Computed values

| Compound | Symmetry | Case | Theory | no. of unpaired electrons for defect charge +1 | no. of unpaired electrons for defect charge 0 | no. of unpaired electrons for defect charge -1 |
|---|---|---|---|---|---|---|
| monoclinic Y2O3 | C2/m, No. 12 | O-site F, 4i Wyckoff site with reduced coordinates (0.03, 0, 0.66) | r²SCAN with HSE06 band edges | 0.00 | 1 | 0.00 |